First-principles data

Formula; Space group; Method; Energy of mixing ΔE_mix (reference states: CdSnSi2O6 and MgSnSi2O6, both in space group C2/c) [meV atom⁻¹]
MgCdSn2Si4O12; #5; DFT-PBEsol; 5.537